{"compound": "tetragonal GdRhIn5", "space_group": "P4/mmm, #123", "method": "DFT-r2SCAN", "lowest formation energy of an A_B + B_A antisite defect pair [eV]": 2.28}
{"compound": "tetragonal BaCu2Sb2", "space_group": "P4/nmm, #129", "method": "DFT-r2SCAN", "lowest formation energy of an A_B + B_A antisite defect pair [eV]": 1.66}
{"compound": "CuBSeS", "space_group": "Cc", "method": "DFT-r2SCAN", "lowest formation energy of an A_B + B_A antisite defect pair [eV]": 2.26}
{"compound": "Heusler Co2FeSn", "space_group": "Fm-3m", "method": "DFT-r2SCAN", "lowest formation energy of an A_B + B_A antisite defect pair [eV]": 0.90}
{"compound": "orthorhombic La3PdSb2", "space_group": "Pnma, #62", "method": "DFT-r2SCAN", "remark": "another defect is cheaper", "lowest formation energy of an A_B + B_A antisite defect pair [eV]": 1.72}
{"compound": "trigonal MnFeGe", "space_group": "P-3m1, #164", "method": "DFT-r2SCAN", "lowest formation energy of an A_B + B_A antisite defect pair [eV]": 0.33}
{"compound": "chalcopyrite ZGP", "space_group": "I-42d, #122", "system": "elements: metals", "method": "r2SCANh", "lowest formation energy of an A_B + B_A antisite defect pair [eV]": 1.12}
{"compound": "tetragonal Nd2SnTe", "space_group": "I4_1/amd, #141", "method": "DFT-r2SCAN", "lowest formation energy of an A_B + B_A antisite defect pair [eV]": 0.28}